r2SCAN-L run on PtSSe [R3m, no. 160], R3m ordered phase, 12% dissimilar pairs (remark: doubtful: it includes the strain energy of another functional's geometry) finished: ΔHf = -0.40 eV atom⁻¹
r2SCAN+D4 run on C₆H₅FN₂ [P1̄, no. 2], pressurized to 3 GPa finished: calculated E_gap = 3.58 eV
HSE06+D3(BJ) run on C₁₈H₈N₄O₂ [C2/m, no. 12], pressurized to 1 GPa (remark: without LO-TO splitting) finished: maximum zone-center phonon frequency (no LO-TO splitting) = 3224 cm^-1
rev-vdW-DF2 run on Ce2GeCl2 [P-3m1] finished: average DOS within approximately ±0.2 eV of the Fermi level = 2.711 states/eV per atom, spin polarization near EF = 90.09 %, largest on-site spin moment = 0.848 μ_B
SevenNet-l3i5 (machine-learned potential) run on Cu₂ZnGeS₂Te₂ [C2, no. 5] finished: compression modulus = 59 GPa
r2SCAN run on AcRuCoO₆ [P3̄1c, no. 163] finished: net spin moment = 0.22 Bohr magnetons per atom
HSE03 run on Ru3Ni [Imm2] finished: atomic volume = 12.6 Å3/atom
RPA@PBEsol run on 1T-VTe2 [P-3m1], spins ferromagnetic (remark: doubtful: it includes the strain energy of another functional's geometry) finished: ΔHf = -0.40 eV atom⁻¹
PBEsol run on Pb₂Hg₂STe₃ [C2/m, no. 12] finished: ΔHf = -0.19 eV atom⁻¹
HSE06 run on CrSBr [Pmmn, no. 59], lattice parameters set to CrSCl values finished: calculated E_gap = 1.36 eV [measured: unstrained CrSBr (Pmmn): band gap 1.5 eV (approximate)]
PET-OMAD-S+D3(BJ) (machine-learned potential) run on CuInGeS4 [I-4] finished: ΔHf = -0.52 eV atom⁻¹
PBEsol run on Cd2Sn2AsSb3 [C2], -2.25% biaxial strain in the (100) plane finished: atomic volume = 32.0 Å3/atom
LDA run on W₂TiO₆ [P6̄m2, no. 187] finished: average DOS within approximately ±0.2 eV of the Fermi level = 0.215 states/eV per atom
HSE03 run on Ge₂Ga₂S₅ [P3̄m1, no. 164] finished: calculated E_gap = 0.00 eV
PET-MAD-S 1.6 (machine-learned potential) run on V₅Tl [Cmmm, no. 65] finished: shear modulus (VRH average) = 49.93 GPa, Hill-averaged Young's modulus = 135.2 GPa, VRH Poisson's ratio = 0.354, longitudinal sound velocity vl (polycrystalline) = 5.072 km/s, aggregate shear-wave velocity VS = 2.413 km/s, ΘD (elastic) = 329.0 K
HSE06 run on Mg₂LaTaO₆ [R3̄, no. 148] finished: C33 = 285.8 GPa, C44 = 77.33 GPa, VRH Poisson's ratio = 0.279, longitudinal sound velocity vl (polycrystalline) = 6.763 km/s, aggregate shear-wave velocity VS = 3.744 km/s, ΘD (elastic) = 531.0 K